First-principles data

Q: What does GGA-PBE give for orthorhombic silver thiophosphate(100) surface [Pmn2$_1$] (15.1 Å thin film)?
A: The conduction band minimum below the vacuum level is 3.99 eV.

Q: What does GGA-PBEsol give for a sheet of SnS2?
A: The conduction band minimum below the vacuum level is 5.23 eV.

Task: estimate the PBE0@PBE result for the (10-10) surface of MgTe [P63mc] (8.0 Å film).
Answer: conduction band minimum below the vacuum level 3.07 eV

Q: What does r²SCAN+D3(BJ) give for a two-dimensional (2D) nanosheet of trigonal ordered GaTe$_{0.5}$Se$_{0.5}$ [P3m1] (3-layer) (remark: doubtful)?
A: The conduction band minimum below the vacuum level is 3.71 eV.